DFT results

[HSE12s] tetragonal intermetallic AuCu3Al2 (space group I41/amd), (001) facet, 23.0 Å thick (remark: doubtful): DOS within ~0.2 eV of EF = 0.212 states/eV per atom
[DFT (PBEsol)] orthorhombic YAsO (space group Imm2), (100) facet, 7.8 Å thick: DOS within ~0.2 eV of EF = 0.125 states/eV per atom
[optB88-vdW] tetragonal intermetallic Ir2Pt (space group I4/mmm): DOS within ~0.2 eV of EF = 1.220 states/eV per atom, average vF = 4.831 10⁵ m/s
[DFT (r2SCAN)] Mg6La2Ge3 (magnesium lanthanum germanide), (10-10)-oriented film, film thickness ~7 Å, plane indexed on the ordered lattice: DOS within ~0.2 eV of EF = 0.347 states/eV per atom
[hybrid DFT (HSE06)] hexagonal intermetallic TiCu2Al (space group P63/mmc), (10-10) facet, 3.5 Å thick: DOS within ~0.2 eV of EF = 0.717 states/eV per atom
[hybrid DFT (HSE06)] orthorhombic intermetallic Au2Ag (space group Pnma), (100) facet, 5.8 Å thick: DOS within ~0.2 eV of EF = 0.248 states/eV per atom
[DFT (PBEsol)] tetragonal La2Ni4P3 (lanthanum nickel phosphide) (space group I-4m2), (100) facet, 7.9 Å thick: DOS within ~0.2 eV of EF = 0.675 states/eV per atom
[DFT (r2SCAN)] IrAg2Zn8 (space group Immm), (001) surface, 17.0 Å film: DOS within ~0.2 eV of EF = 0.304 states/eV per atom
[DFT (PBEsol)] tetragonal SrCuNiP2 (strontium copper nickel phosphide) (space group I-4m2), (100) facet, 10.0 Å thick: DOS within ~0.2 eV of EF = 0.370 states/eV per atom
[DFT (PBEsol)] intermetallic CaMgYZn, (110)-oriented film, ≈10 Å thick, Ca → Sc substitution at the outermost Ca sites (remark: doubtful): DOS within ~0.2 eV of EF = 1.169 states/eV per atom
[MS-B86bl] tetragonal In2SbTe (space group P4/mmm), (110) facet, 6.1 Å thick: DOS within ~0.2 eV of EF = 0.355 states/eV per atom
[hybrid DFT (HSE06)] RhZn (space group Pm-3m), (110) surface, 6.3 Å film: DOS within ~0.2 eV of EF = 0.466 states/eV per atom
[HSE12s] cubic Ra2Si (radium silicide) (space group Fm-3m), (311) facet, 9.7 Å thick: DOS within ~0.2 eV of EF = 0.771 states/eV per atom
[DFT-LDA] Mg3Ga (space group Pm-3m), (111) surface, 5.0 Å film (remark: doubtful): DOS within ~0.2 eV of EF = 0.414 states/eV per atom
[HSEsol] rhombohedral intermetallic NiAg2Cu4 (space group R3m): DOS within ~0.2 eV of EF = 0.306 states/eV per atom
[HISS] orthorhombic Zr2Ti3N5 (zirconium titanium nitride) (space group Immm): DOS within ~0.2 eV of EF = 0.324 states/eV per atom
[mBEEF] orthorhombic intermetallic Y3Cu2 (space group Cmmm), (110) facet, 8.5 Å thick: DOS within ~0.2 eV of EF = 1.147 states/eV per atom
[hybrid DFT (HSE06)] monoclinic intermetallic IrNi5 (space group C2/m): DOS within ~0.2 eV of EF = 0.373 states/eV per atom, degree of spin polarisation around EF = -42.71 %, maximum local spin moment = 1.042 μB
[DFT-LDA] cubic intermetallic MgMnRhPt (space group F-43m): DOS within ~0.2 eV of EF = 0.488 states/eV per atom, average vF = 2.714 10⁵ m/s, degree of spin polarisation around EF = 50.07 %, maximum local spin moment = 3.394 μB
[MS1] orthorhombic intermetallic SrLa7 (space group Immm), (010) facet, 11.4 Å thick: DOS within ~0.2 eV of EF = 1.427 states/eV per atom
[hybrid DFT (HSE06)] NbPt2 (space group I4/mmm), (110) surface, 11.9 Å film: DOS within ~0.2 eV of EF = 0.401 states/eV per atom
[MS-PBEl] monoclinic intermetallic Mg2Pd3Zn4 (space group C2/m), (010) facet, 3.9 Å thick: DOS within ~0.2 eV of EF = 0.386 states/eV per atom
[DFT-LDA] tetragonal intermetallic Sr2Ag2In (space group P4/mbm), (101) facet, 9.4 Å thick: DOS within ~0.2 eV of EF = 0.629 states/eV per atom
[HSEsol] monoclinic intermetallic Co2PtNi2 (space group C2/m), (001) facet, 8.1 Å thick (remark: doubtful: the run may have ended in a false, metastable or unconverged electronic or spin state): DOS within ~0.2 eV of EF = 0.256 states/eV per atom, degree of spin polarisation around EF = -6.61 %, maximum local spin moment = 2.516 μB